[RPBE//rev-vdW-DF2] cleavage of hydrogen from surface-bound SiH2, with SiH and H both staying adsorbed, on tetragonal MoSi2(112) terminated by silicon (remark: the surface itself rearranges; no saddle, as the path falls straight to the products): maximum energy along the proposed reaction path, relative to the adsorbed reactant = 0.64 eV
[PBEsol + Landauer transport] S at the Σ27 (115)[1-10] symmetric tilt grain boundary in fcc Cu, substituting for Cu, 3.01 solute atoms per nm² (remark: the same calculation in r2SCAN missed its lab check on pure metals' clean boundaries; may depend on the cell's size; the solute changed the boundary's structure; may not be converged): ΔRA relative to the clean boundary = 0.236 fΩ m², area-specific resistance = 0.358 fΩ m², average probability of electron reflection = 28.8 %, conductance per area from the Landauer formula = 0.8059 ×10¹⁵ S/m²
[DFT (r2SCAN)] underdense amorphous InGaZnO4 of density 5.53 g/cm³, O atom (bonded to 3 In and 1 Ga; to 4 In without the defect; 3.84 Å from the defect) at an O vacancy holding one H (charge -1; as H on metal; the missing O was bonded to 4 In; nearest metals In at 1.9 Å, In at 2.0 Å, In at 2.5 Å, In at 2.7 Å and Ga at 3.6 Å) (remark: not checked against measurements; a learned potential made the glass; metals trap two of the electrons, and in HSE06 such forms are almost never as stable as charge +1; includes a lasting rearrangement of the glass; without the cell's charged background, about 0.2 eV higher per unit of positive charge; with the core hole its sign may differ): initial-state ΔBE(O 1s) vs. the O mean in the defect-free film = -0.31 eV, initial-state O 1s core-level binding energy shift relative to the same atom in the defect-free structure = -0.27 eV
[optB88-vdW//rev-vdW-DF2] MoI3 on Mo(321) (remark: the same calculation in rev-vdW-DF2 missed its lab check; a bond is so stretched that an adsorbate may be little more than its pieces; some starts fell apart, so it may be short-lived): ΔE_ads (negative for stable adsorption) = -8.11 eV, formation energy with Mo(s), HI(g) and H2(g) as reference states = -7.53 eV
[RPBE//rev-vdW-DF2] *Al(C2H5)Cl → *Al(C2H5) + *Cl on the Al/Rh-terminated RhAl(110) facet (remark: this method puts whole depositions too far uphill): ΔE_rxn (species adsorbed separately) = 0.01 eV
[RPBE//r2SCAN+rVV10] (110) surface of tantalum carrying 3.3 Br per nm² on the terrace, etch step *TaBr3 + *Br → TaBr4(g) (the Ta is an adatom, and takes Br from the terrace), 1.23 nm² surface cell (remark: not checked against measurements; its electronic state is in doubt): E_rxn to the adsorbed product state = 0.31 eV
[B2GP-PLYP-D3(BJ)//ωB97X-D3(BJ)] TiF2Cl + F⁺ + 2e⁻ channel in the electron ionization of gas-phase TiF3Cl (remark: not checked against measurements): thermodynamic threshold energy at 0 K = 22.98 eV
[r2SCAN+rVV10] AlMe3 adsorbed on hydroxylated α-Al2O3(0001), with 15.3 bridging OH per nm², intact molecule, surface coverage 0.73 nm^-2: surface distortion energy = 0.39 eV, distortion energy of the adsorbate, E_dist,ads = 0.69 eV, interaction term of the adsorption energy, with adsorbate and surface in their deformed geometries = -2.79 eV, nonlocal dispersion component of E_ads = -0.39 eV